DFT results

PBEsol predicts that W2S3 (P21/m) (+0.5% biaxial strain in the (001) plane) has a density of electronic states g(E) within roughly 0.2 eV on either side of the Fermi level of 0.395 states/eV per atom, an E_strain of 0.458 meV/atom and a mean in-plane stress σ∥ (positive = tensile) of 1.094 GPa.
LDA gives Sn2NbS2Se4 (P3m1) a density of electronic states g(E) within roughly 0.2 eV on either side of the Fermi level of 0.603 states/eV per atom.
optB88-vdW predicts that WMoGeSi3 (P4mm) (+2.25% biaxial strain in the (001) plane) has a density of electronic states g(E) within roughly 0.2 eV on either side of the Fermi level of 0.110 states/eV per atom, an E_strain of 18.56 meV/atom and a mean in-plane stress σ∥ (positive = tensile) of 8.931 GPa.
r2SCAN gives Pd3Sc2Y (P4/mmm) (at 2.5 GPa) a density of electronic states g(E) within roughly 0.2 eV on either side of the Fermi level of 0.599 states/eV per atom.
r2SCAN+SOC gives PuZn2 (P6/mmm) a density of electronic states g(E) within roughly 0.2 eV on either side of the Fermi level of 0.696 states/eV per atom, a maximum local spin moment of 5.206 Bohr magnetons and a highest atom-resolved orbital moment mL in absolute value of 1.227 Bohr magnetons.
BEEF-vdW predicts that Y2ZnIn (Amm2) has a density of electronic states g(E) within roughly 0.2 eV on either side of the Fermi level of 1.043 states/eV per atom, an average Fermi velocity of 2.729 10⁵ m/s and an energy per atom referenced to the P4/mmm structure of 72.74 meV/atom.
SCAN gives Mg6Rh2Pt (P-3m1) (+1% biaxial strain in the (0001) plane) a density of electronic states g(E) within roughly 0.2 eV on either side of the Fermi level of 0.276 states/eV per atom.
PBEsol predicts that Co3CrV4 (P4/mmm) (+2% biaxial strain in the (001) plane, other dimensions held) has a density of electronic states g(E) within roughly 0.2 eV on either side of the Fermi level of 0.990 states/eV per atom, a spin polarization around the Fermi energy of 55.76 %, a maximum local spin moment of 1.227 Bohr magnetons and a mean in-plane stress σ∥ (positive = tensile) of 9.410 GPa.
PBEsol predicts that AuV8 (I4/mmm) has a density of electronic states g(E) within roughly 0.2 eV on either side of the Fermi level of 0.988 states/eV per atom.
OFR2 gives CoTa7 (Pm-3) a density of electronic states g(E) within roughly 0.2 eV on either side of the Fermi level of 0.971 states/eV per atom.
HSE06 gives Ni2Pd3 (C2/c) (spins alternating (001) planes) a density of electronic states g(E) within roughly 0.2 eV on either side of the Fermi level of 0.306 states/eV per atom and a maximum local spin moment of 1.578 Bohr magnetons.
HSE12s gives Mo8Cr (I4/mmm) (+1% biaxial strain in the (001) plane) a density of electronic states g(E) within roughly 0.2 eV on either side of the Fermi level of 0.455 states/eV per atom.
BEEF-vdW gives TaTi3P4 (C2) (at 12 GPa) a density of electronic states g(E) within roughly 0.2 eV on either side of the Fermi level of 0.899 states/eV per atom.
BEEF-vdW gives RuLaC2 (Cmcm) (+4.5% shear strain between [001] and [100]) a density of electronic states g(E) within roughly 0.2 eV on either side of the Fermi level of 0.525 states/eV per atom, an E_strain of 9.257 meV/atom and a shear stress of 4.530 GPa.
OFR2 gives BaRuN3 (Pmc21) a density of electronic states g(E) within roughly 0.2 eV on either side of the Fermi level of 0.267 states/eV per atom.
AM05 predicts that In2Hf3 (R-3m) has a density of electronic states g(E) within roughly 0.2 eV on either side of the Fermi level of 0.962 states/eV per atom.
PBEsol predicts that Sc2FeZn4Ge2 (I4/mmm) (on the lattice of Sc2FeAl4Ge2) has a density of electronic states g(E) within roughly 0.2 eV on either side of the Fermi level of 0.553 states/eV per atom, a spin polarization around the Fermi energy of -33.83 %, a G_VRH of 41.95 GPa, an E_Hill of 108.7 GPa, a second-order elastic constant C11 of 143.3 GPa and a second-order elastic constant C12 of 39.35 GPa.
r2SCAN+D3(BJ)-ATM+SOC gives Cd2IrSr2 (C2/m) a density of electronic states g(E) within roughly 0.2 eV on either side of the Fermi level of 0.474 states/eV per atom.
HSE06 gives rock-salt HgO (Fm-3m) (at 4 GPa) a density of electronic states g(E) within roughly 0.2 eV on either side of the Fermi level of 0.252 states/eV per atom and an average Fermi velocity of 3.360 10⁵ m/s.
MS2 predicts that Ti2VNi3 (R-3m) has a density of electronic states g(E) within roughly 0.2 eV on either side of the Fermi level of 1.320 states/eV per atom.
HSEsol gives SnPd3 (Fm-3m) (on the lattice of Cu3Sn) a density of electronic states g(E) within roughly 0.2 eV on either side of the Fermi level of 0.277 states/eV per atom and an average Fermi velocity of 12.17 10⁵ m/s.
HSE06+D3(BJ) predicts that SnS2 (P-6m2) (on the lattice of MoS2) has a density of electronic states g(E) within roughly 0.2 eV on either side of the Fermi level of 0.196 states/eV per atom and an average Fermi velocity of 3.627 10⁵ m/s.
TM predicts that In3Sc5 (P4/mmm) has a density of electronic states g(E) within roughly 0.2 eV on either side of the Fermi level of 1.045 states/eV per atom.
WC predicts that LiPtLa2Mg4 (Amm2) has a density of electronic states g(E) within roughly 0.2 eV on either side of the Fermi level of 0.626 states/eV per atom.
MS-PBEl predicts that AlSrBa2O (P4/mmm) (on the lattice of Ba2SrInO) has a density of electronic states g(E) within roughly 0.2 eV on either side of the Fermi level of 0.688 states/eV per atom.
LDA predicts that Zn3Pt5 (Cmmm) (+2% uniaxial strain along [001]) has a density of electronic states g(E) within roughly 0.2 eV on either side of the Fermi level of 0.530 states/eV per atom.
PBEsol predicts that InMo4Ti (F-43m) has a density of electronic states g(E) within roughly 0.2 eV on either side of the Fermi level of 0.844 states/eV per atom, a G_VRH of 71.97 GPa, an E_Hill of 192.4 GPa, a second-order elastic constant C11 of 267.9 GPa, a second-order elastic constant C12 of 160.5 GPa and a second-order elastic constant C44 of 87.52 GPa.
WC gives Al5Cu2Ti (I4/mmm) a density of electronic states g(E) within roughly 0.2 eV on either side of the Fermi level of 0.370 states/eV per atom.
PBEsol gives In4NPSb2 (R3m) (+3% biaxial strain in the (0001) plane) a density of electronic states g(E) within roughly 0.2 eV on either side of the Fermi level of 0.137 states/eV per atom, an E_strain of 12.08 meV/atom and a mean in-plane stress σ∥ (positive = tensile) of 2.409 GPa.
LDA gives Fe2Mn (Cmcm) a density of electronic states g(E) within roughly 0.2 eV on either side of the Fermi level of 1.555 states/eV per atom, a G_VRH of 179.1 GPa, an E_Hill of 457.5 GPa, a Poisson's ratio (Voigt–Reuss–Hill average) of 0.277, a polycrystalline longitudinal sound velocity of 7.833 km s⁻¹ and an isotropic aggregate VS of 4.351 km s⁻¹.
mBEEF predicts that NiWP2 (P63/mmc) has a density of electronic states g(E) within roughly 0.2 eV on either side of the Fermi level of 0.230 states/eV per atom.
vdW-DF3-opt2 predicts that HfLa (Pm-3m) (remark: doubtful) has a density of electronic states g(E) within roughly 0.2 eV on either side of the Fermi level of 1.346 states/eV per atom and an average Fermi velocity of 3.040 10⁵ m/s.